{"compound": "ScHfZr₆", "space_group": "Amm2", "system": "Ti replacing Hf (TiHf), 1-in-4 replacement", "method": "r2SCAN+D3(BJ)-ATM", "substitution energy [eV]": 0.23}
{"compound": "Mg₃La₄Y", "space_group": "P4/mmm", "system": "Sr replacing La (SrLa) (13-fold site), 1-in-16 replacement", "method": "r2SCAN+D3(BJ)-ATM+SOC", "remark": "doubtful: it includes the strain energy of another functional's geometry", "substitution energy [eV]": 0.42}
{"compound": "Hf4TiC5", "space_group": "I4/m", "system": "Sc substituting for Ti, 1 in 4", "method": "r2SCAN", "substitution energy [eV]": 0.53}
{"compound": "Zr₃Pt₅", "space_group": "P4/mmm", "system": "Y replacing Zr (YZr) (14-fold site), 1-in-12 replacement", "method": "r2SCAN", "remark": "doubtful", "substitution energy [eV]": 0.14}
{"compound": "Y6BiP2Te3", "space_group": "P-1", "system": "Zr substituting for Y (next to 1 Bi, 2 P and 3 Te), 1 in 18", "method": "MACE-MPA-0 (machine-learned potential)", "substitution energy [eV]": 1.27}
{"compound": "Cd₃Hg₃S₂Te₄", "space_group": "Pm", "system": "Cl replacing Te (ClTe) (site 2 of 4), 1-in-8 replacement", "method": "r2SCAN", "substitution energy [eV]": -0.41}
{"compound": "Ba₂PbB₆O₁₂", "space_group": "R3̄", "system": "Rb replacing Ba (RbBa), 1-in-4 replacement", "method": "HSE06", "remark": "doubtful: it includes the strain energy of another functional's geometry", "substitution energy [eV]": 4.45}
{"compound": "A15 Mo3Ge", "space_group": "Pm-3n", "system": "Li substituting for Mo, 1 in 24", "method": "PBEsol", "substitution energy [eV]": 0.77}